hexagonal Ga3Hf3IrRh2 [P-62m]
functional: DFT-r2SCAN
Fermi-level density of states: 0.40 per eV per atom

tetragonal As4PSn5 [I4/mmm]
functional: DFT-r2SCAN
Fermi-level density of states: 0.31 per eV per atom

orthorhombic Co5SbY12 [Immm]
functional: DFT-r2SCAN
Fermi-level density of states: 0.54 per eV per atom

hexagonal CrGa2Nb6 [P-62m]
functional: DFT-r2SCAN
Fermi-level density of states: 0.86 per eV per atom

orthorhombic Au4La3Zn4 [Immm]
functional: DFT-r2SCAN
Fermi-level density of states: 0.55 per eV per atom

triclinic La6Rh4Y [P1]
functional: DFT-r2SCAN
Fermi-level density of states: 0.82 per eV per atom

La4GeSe3 [I4/mmm]
functional: r²SCAN+rVV10
Fermi-level density of states: 0.39 per eV per atom

tetragonal NiPt5 [P4/mmm]
functional: DFT-r2SCAN
Fermi-level density of states: 1.05 per eV per atom

tetragonal AlHfPt6 [P4/mmm]
functional: DFT-r2SCAN
Fermi-level density of states: 0.49 per eV per atom

monoclinic CuLa2Rh2 [C2/c]
functional: DFT-r2SCAN
Fermi-level density of states: 0.59 per eV per atom

tetragonal Au6Ge2Sr [P4/mmm]
functional: DFT-r2SCAN
Fermi-level density of states: 0.28 per eV per atom

orthorhombic Rh2Te [Pnma]
functional: DFT-r2SCAN
Fermi-level density of states: 0.26 per eV per atom

rhombohedral Ag6F12Ni [R-3]
functional: r²SCAN+U
Fermi-level density of states: 0.36 per eV per atom

orthorhombic CoIr2 [Immm]
functional: DFT-r2SCAN
Fermi-level density of states: 1.11 per eV per atom

monoclinic As4Fe3Ni [Pm]
functional: DFT-r2SCAN
Fermi-level density of states: 0.23 per eV per atom

orthorhombic Fe2SnY6 [Immm]
functional: DFT-r2SCAN
Fermi-level density of states: 0.75 per eV per atom

orthorhombic InMg6Ni2 [Immm]
functional: DFT-r2SCAN
Fermi-level density of states: 0.42 per eV per atom

orthorhombic Al2CrS4 [Imma]
functional: DFT-r2SCAN
Fermi-level density of states: 0.069 per eV per atom

orthorhombic Ga5La2Pd3 [Ibam]
functional: DFT-r2SCAN
Fermi-level density of states: 0.56 per eV per atom

tetragonal Pt2TaTi [P4/mmm]
functional: DFT-r2SCAN
Fermi-level density of states: 0.69 per eV per atom

monoclinic CrNi2Te3 [P2_1/m]
functional: r²SCAN+rVV10
Fermi-level density of states: 0.42 per eV per atom

monoclinic S2Se2Y3 [C2/m]
functional: r²SCAN+rVV10
Fermi-level density of states: 0.29 per eV per atom

hexagonal CoHf6Sb2 [P-62m]
functional: DFT-r2SCAN
Fermi-level density of states: 0.54 per eV per atom

monoclinic Br8KMnPb2 [P2/m]
functional: r²SCAN+U+rVV10
Fermi-level density of states: 0.32 per eV per atom